Simulation summary

Calculations on interstitial H near the interface of Al2O3 on cation-terminated In0.5Ga0.5As(001) (0.4 Å into the amorphous Al2O3 from interface 1, the upper cation-terminated (001) face of In0.5Ga0.5As against Al2O3, bonded to 1 O at charge +1, bonded to 1 In at charge -1) with r2SCAN meta-GGA (remark: one site in one model; shallow levels aren't counted) yield a thermodynamically stable charge state for all Fermi levels in the In0.5Ga0.5As gap of 1 e.